First-principles data

Ti2Ta2GeSi (P4mm) by HSE06 => density of states within about 0.4 eV of the Fermi level 0.435 states/eV per atom
Hg2SeS (P-4m2), 3 + 3 superlattice by PBEsol => volume 27.2 Å³/atom